{"compound": "aqueous reaction in which F⁻ breaks the Ge-Ge bond of the Ge model cluster Ge(GeH3)2F-GeH3", "system": "3 further explicit waters, etchant at 1 mol/L, associative path", "method": "LC-ωPBE-D3(BJ)/SMD//B3LYP-D4", "remark": "this method missed its lab check; the vibrations don't confirm a saddle", "Gibbs energy of the second transition state relative to the separated reactants (Ge-O forms and Ge-Ge breaks, 25 °C) [kJ/mol]": 141.5}
{"compound": "Ce-doped tetragonal Hf0.5Zr0.5O2 (P42/nmc) with 6.25% of the cation sites substituted", "system": "clamped to the polar phase's (111) plane at +2% biaxial strain, in its own lowest orientation, one quasi-random Hf15Zr15Ce2O64 cell", "method": "r²SCAN+rVV10", "remark": "the tetragonal cell is distorted, and is tetragonal only on average", "mean Born effective charge of Ce [e]": 5.42, "mean Born effective charge of Hf [e]": 5.26, "mean Born effective charge of Zr [e]": 5.35, "mean Born effective charge of O [e]": -2.66}
{"compound": "pair of neutral Br and Tl atoms in vacuum", "system": "lowest electronic state found, relative to the separate atoms", "method": "scalar-relativistic PBE0", "remark": "not checked against measurements", "interaction energy (0.8 Å apart) [eV]": 638.1, "interaction energy (0.9 Å apart) [eV]": 392.7, "interaction energy (1 Å apart) [eV]": 244.9}
{"compound": "cubic Y2O3", "space_group": "Ia-3", "system": "hydrogen dopant on an oxygen site (H_O)", "method": "r2SCAN", "remark": "this charge state isn't settled; may be far off, from a poor partition", "Bader charge of the H atom (defect charge +1) [e]": -0.74, "Bader charge of the H atom (defect charge -1) [e]": -0.71}